Computed values

According to Boltzmann equation in PBEsol, hexagonal GdInO3 (temperature: 400) has a mean width of the phonons, as a share of their frequency, at 400 K by the Boltzmann equation in PBEsol of 2.81 % and a share of the lattice thermal conductivity that is tunnelling between modes at 400 K by the Boltzmann equation in PBEsol of 6.99 %.